Q: What does DFT-r2SCAN give for LaCu2Ge2 (space group P4/nmm, no. 129)?
A: The interband imaginary permittivity ε″ at 3 eV is 13 and the interband imaginary permittivity ε″ at 5 eV is 7.7.

Q: What does DFT-r2SCAN give for Pt6CuGa (space group P4/mmm, no. 123)?
A: The interband imaginary permittivity ε″ at 0.5 eV is 77, the interband imaginary permittivity ε″ at 0.75 eV is 49, the interband imaginary permittivity ε″ at 1 eV is 46, the interband imaginary permittivity ε″ at 1.25 eV is 32, the interband imaginary permittivity ε″ at 1.5 eV is 27 and the interband imaginary permittivity ε″ at 2 eV is 26.